| Formula | Space group | System | Method | Computed minimum direct band gap [eV] |
|---|---|---|---|---|
| Al1 Ga2 O6 Sc1 | R3 | using the ScIn2AlO6 cell parameters | HSE06 hybrid DFT | 3.824 |
| La1 Na1 O6 Sn2 | Fm-3m | - | r2SCAN meta-GGA | 2.498 |